{"formula": "Co3Ga3Ge", "sg": "R-3m, rhombohedral", "xc": "r2SCAN", "minimum cobalt–gallium bond distance d_min [Å]": 2.44, "minimum cobalt–germanium bond distance d_min [Å]": 2.44}
{"formula": "TiVW", "sg": "P4/nmm, tetragonal", "xc": "r2SCAN", "unsigned on-site spin magnetic moment (Ti, w/ SOC) [Bohr magnetons]": 0.45, "unsigned on-site spin magnetic moment (V, w/ SOC) [Bohr magnetons]": 0.16}
{"formula": "Ag5SeF4", "sg": "I4/m, tetragonal", "xc": "r2SCAN", "density [g/cm³]": 7.31}
{"formula": "La2Pt3AuZn4", "sg": "P-4m2, tetragonal", "xc": "r2SCAN", "minimum platinum–zinc bond distance d_min [Å]": 2.50, "minimum gold–zinc bond distance d_min [Å]": 2.56, "minimum lanthanum–platinum bond distance d_min [Å]": 3.27}
{"formula": "Bi8Te3", "sg": "R-3m", "xc": "r2SCAN+rVV10", "imaginary part of the dielectric constant due to interband transitions at 0.5 eV": 52, "imaginary part of the dielectric constant due to interband transitions at 0.75 eV": 42, "imaginary part of the dielectric constant due to interband transitions at 1 eV": 39, "imaginary part of the dielectric constant due to interband transitions at 1.25 eV": 41, "imaginary part of the dielectric constant due to interband transitions at 1.5 eV": 48, "imaginary part of the dielectric constant due to interband transitions at 2 eV": 52}
{"formula": "dibasic lead sulfate", "sg": "P2_1/m, monoclinic", "xc": "r2SCAN+rVV10", "minimum sulfur–oxygen bond distance d_min [Å]": 1.47, "minimum lead–oxygen bond distance d_min [Å]": 2.19}
{"formula": "Li2AtBr", "sg": "P3m1, trigonal", "xc": "HSE06", "calculated bandgap energy [eV]": 4.1}
{"formula": "K2Ag2PuSe4", "sg": "C2/m", "xc": "HSE06", "calculated bandgap energy [eV]": 0.8}
{"formula": "Na2Ca3Ta2O9", "sg": "R32, rhombohedral", "xc": "r2SCAN", "electron mass m* in the basal (ab) plane [m_e]": 0.98, "electron effective mass along [001] [m_e]": 0.72}
{"formula": "V3Ru7", "sg": "Immm", "xc": "r2SCAN", "unscreened Drude plasma energy [eV]": 3.84, "unscreened plasma energy (minimum over polarisation directions) [eV]": 3.12, "position of the lowest plasmon resonance [eV]": 10.90, "localised surface plasmon Q factor (−ε_1/ε_2) for 633 nm light": 0.03, "α_s (opaque sample) [%]": 30, "VLT (10 nm film) [%]": 7}
{"formula": "Mg3TeSe2", "sg": "Cc, monoclinic", "xc": "r2SCAN+rVV10", "⟨q_Bader⟩(Mg) [e]": 1.64, "⟨q_Bader⟩(Te) [e]": -1.59, "⟨q_Bader⟩(Se) [e]": -1.66}
{"formula": "La2CoRhN", "sg": "P4/mmm", "xc": "r2SCAN", "Co quadrupolar coupling constant C_Q (absolute value) [MHz]": 116, "highest NQR transition frequency for Co [MHz]": 24.8, "electric field gradient (EFG) V_zz at rhodium nuclei [×10²¹ V/m²]": -0.47, "quadrupole asymmetry parameter for rhodium": 0.00, "electric field gradient (EFG) V_zz at nitrogen nuclei [×10²¹ V/m²]": 0.81, "quadrupole asymmetry parameter for nitrogen": 0.00}
{"formula": "KCdZn2(BO3)2F", "sg": "P-31c, trigonal", "xc": "r2SCAN", "convex hull distance ΔE_hull [meV atom⁻¹]": 0.0, "cohesive energy E_c [eV per atom]": 4.90, "density [g/cm³]": 4.21}
{"formula": "Rb2LaZn3F12", "sg": "R-3m, rhombohedral", "xc": "HSE06", "calculated energy gap for one spin direction [eV]": 7.63}
{"formula": "NdCo4B", "sg": "P6/mmm", "xc": "r2SCAN", "worst-axis ρ_0λ [×10⁻¹⁶ Ω m²]": 20.1, "current spin polarization [%]": 38}
{"formula": "Sb2AsSe", "sg": "Cm, monoclinic", "xc": "r2SCAN+rVV10", "R at λ = 450 nm [%]": 61, "R at λ = 550 nm [%]": 61, "R at λ = 633 nm [%]": 59, "R at λ = 650 nm [%]": 59}
{"formula": "Fr2TaOCl5", "sg": "I4mm, tetragonal", "xc": "r2SCAN+rVV10 shifted to the HSE06 gap", "direct absorption onset at α = 1 μm⁻¹ [eV]": 4.36, "calculated absorption onset relative to the band gap [eV]": 0.30, "direct absorption onset at α = 10 μm⁻¹ [eV]": 4.90, "direct absorption coefficient at 589 nm [per μm]": 0.00, "photovoltaic efficiency limit of a 0.5 μm film from direct optical transitions [%]": 0.0}
{"formula": "NaPb2IO6", "sg": "P2_1/c, monoclinic", "xc": "r2SCAN", "electron effective mass along the b axis [m_e]": 1.3, "electron effective mass at 9° from the normal to the ab plane [m_e]": 1.8, "m_e* at 9° from a [m_e]": 5.1}
{"formula": "CaAu2In", "sg": "P63/mmc", "xc": "r2SCAN", "elastic constant C11 [GPa]": 126, "elastic constant C12 [GPa]": 70.8, "elastic constant C13 [GPa]": 48.7, "elastic constant C33 [GPa]": 111, "elastic constant C44 [GPa]": 30.0}
{"formula": "Cu2CdSiSe3S", "sg": "Cm", "xc": "r2SCAN shifted to the HSE06 gap", "refractive index at 589 nm for light polarized at 8° to a": 2.89, "refractive index along the b axis at 589 nm": 2.94, "refractive index approximately perpendicular to (001) at a wavelength of 589 nm": 3.00}
{"formula": "indium(I) tetrafluoroborate", "sg": "Pnma, orthorhombic", "xc": "r2SCAN", "⟨q_Bader⟩(In) [e]": 0.99, "⟨q_Bader⟩(B) [e]": 2.52, "⟨q_Bader⟩(F) [e]": -0.88}
{"formula": "Ba2CuAmO6", "sg": "I4/mmm, tetragonal", "xc": "HSE06", "calculated bandgap energy [eV]": 1.9}
{"formula": "CuRhO3", "sg": "Cmmm, orthorhombic", "xc": "r2SCAN", "T_CW [K]": 86}
{"formula": "LuUF6", "sg": "Fm-3m, cubic", "xc": "r2SCAN+U", "V/N [A^3/atom]": 22}